Calculated properties

Calculations on a (0 1 0)-oriented GeSi3C surface (Cm) (3.5 Å slab) with DFT-PBEsol yield an ionisation energy of 5.16 eV.

With DFT-PBE, we obtain for A15 Ta3Au (remark: doubtful) a density of electronic states g(E) within roughly 0.4 eV on either side of the Fermi level of 1.112 states/eV per atom.

Calculations on a (0 0 1)-oriented B1 lead selenide surface (12.4 Å slab) with DFT-r2SCAN yield an ionisation energy of 4.61 eV.

With PBEsol+D3(BJ), we obtain for ordered Mg0.5Zn0.5Se (P3m1) (remark: doubtful: it includes the strain energy of another functional's geometry) a heat of formation of -0.85 eV/atom.

With DFT-PBE, we obtain for ordered In0.25Al0.75As0.25P0.25Sb0.5 (Pmm2) a heat of formation of -0.26 eV/atom.

With DFT (LDA), we obtain for Mg3Zn2CdO6 (Pm) (remark: doubtful: it includes the strain energy of another functional's geometry) a mixing energy relative to MgZnO2 and MgCdO2 in the Pm structure of 5.925 meV per atom.

With DFT-PBE, we obtain for TiNbAlC (P63mc) a density of electronic states g(E) within roughly 0.2 eV on either side of the Fermi level of 0.350 states/eV per atom, a G_VRH of 115.0 GPa, an isotropic Young's modulus in the Voigt–Reuss–Hill (VRH) scheme of 278.0 GPa, an elastic modulus C11 of 315.8 GPa, an elastic modulus C12 of 85.95 GPa and an elastic modulus C13 of 89.22 GPa.

With DFT (LDA), we obtain for an As dopant on a Sn site (AsSn) in ordered Ge0.5SiSn0.5C (I-4m2) (on 1 of 5 sublattice sites) a density of electronic states g(E) within roughly 0.4 eV on either side of the Fermi level of 0.109 states/eV per atom.